Calculated properties

[DFT (PBE)] SnSi2Ge3 in Imm2, (010) surface, 18.4 Å film, hydrogen-capped: distance between the film's outermost nuclei other than H = 16.55 Å, shortest distance between two atoms other than H = 2.414 Å
[PBE0] ordered Si₀.₅Ge₀.₅C in P4̄m2: calculated band gap = 3.17 eV
[PBE+D3(BJ)] β-ZrNCl, ultrathin sheet, 3-layer stack: ionization energy = 6.55 eV
[DFT (PBEsol)] ordered Ga₀.₆Al₀.₄As₀.₂Sb₀.₈ in Cm, (010) surface plane, thickness t = 4.3 Å: ionization energy = 5.02 eV
[PET-MAD-S 1.6 (machine-learned potential)] Cu₂O in Pn3̄m, (111) surface plane, thickness t = 7.3 Å: surface energy = 1.00 J/m2
[SCAN] Si₂CGe in P4̄m2, Fᵢ⁰, 32 atoms per supercell: density of states within about 0.4 eV of the Fermi level = 0.167 states/eV per atom
[PBE+D3(BJ)] ordered In₀.₈Al₀.₂P₀.₄As₀.₆ in R3m, (112̄0) surface plane, thickness t = 8.5 Å (remark: doubtful: it includes the strain energy of another functional's geometry): surface energy = 0.71 J/m2
[WC] GaInO₃ in R3c, Zn_Ga, 25% Zn doping: net spin moment of the cell = 1 μB, largest spin moment on one atom = 0.101 μB
[SCAN] TiBaO₃ in Pm3̄m: calculated widest gap near the Fermi level = 2.294 eV, calculated gap between filled and empty levels = 2.294 eV; vs measured: band gap 3.41 eV (thermal gap from high-temperature equilibrium conductivity (above 600 C), conductivity minimum vs PO2)
[DFT (PBE)] GaIn₂ScO₆ in R3, Sn_Ga, sublattice concentration 1/4: calculated widest gap near the Fermi level = 2.019 eV, calculated gap between filled and empty levels = 0.000 eV
[hybrid DFT (HSE06)] SnSi₅ in Imm2, (010) surface plane, 5.9 Å film with H-terminated surfaces: ionization energy = 4.70 eV
[DFT (r2SCAN)] Y2C2IBr, sheet (remark: doubtful: it includes the strain energy of another functional's geometry): energy of mixing from YCI and YCBr as such sheets = -0.291 meV/atom